DFT results

formula, symmetry, system, functional, remark, result
hexagonal YGaO3, P63cm, "Al substituting for Ga, 1 in 6", HSE06, -, theoretical maximum bandgap in the neighbourhood of the Fermi energy 4.858 eV; theoretical HOMO-LUMO energy gap ΔE_HL 4.858 eV
orthorhombic BaSr2MoN4 (barium strontium molybdenum nitride), Pmn21, "phosphorus atom occupying a nitrogen lattice site (PN) (site 1 of 3), 1 in 16", HISS, -, theoretical maximum bandgap in the neighbourhood of the Fermi energy 3.064 eV; theoretical HOMO-LUMO energy gap ΔE_HL 3.064 eV
ZrSnSe4 (zirconium tin selenide), -, 2D form, TASK, -, theoretical maximum bandgap in the neighbourhood of the Fermi energy 1.127 eV; theoretical HOMO-LUMO energy gap ΔE_HL 1.127 eV
Sc2Se3 (scandium selenide), -, "yttrium atom occupying a scandium lattice site (YSc) in a sheet, 1 in 14", GW (G₀W₀@PBEsol), -, theoretical maximum bandgap in the neighbourhood of the Fermi energy 2.944 eV; theoretical HOMO-LUMO energy gap ΔE_HL 2.944 eV
orthorhombic SrPb2F6 (strontium lead fluoride), Immm, "neutral vacant fluorine site (VF) (10-fold site), 36-atom cell", HSE06, -, theoretical maximum bandgap in the neighbourhood of the Fermi energy 3.784 eV; theoretical HOMO-LUMO energy gap ΔE_HL 1.258 eV; total spin magnetic moment of the cell 1 Bohr magnetons; largest local spin magnetic moment μ_spin 0.097 Bohr magnetons
H3OBr, -, 2D form, HSE06, -, theoretical maximum bandgap in the neighbourhood of the Fermi energy 6.348 eV; theoretical HOMO-LUMO energy gap ΔE_HL 6.348 eV
tetragonal Rb3PtH5 (rubidium platinum hydride), P4/mbm, "neutral vacant hydrogen site (VH) (6-fold site), 36-atom cell", LC-ωPBE, doubtful, theoretical maximum bandgap in the neighbourhood of the Fermi energy 5.025 eV
Zn2SnSiP4, I-4, "Pb substituting for Si, 1 in 5", r2SCAN, -, theoretical maximum bandgap in the neighbourhood of the Fermi energy 1.503 eV; theoretical HOMO-LUMO energy gap ΔE_HL 1.503 eV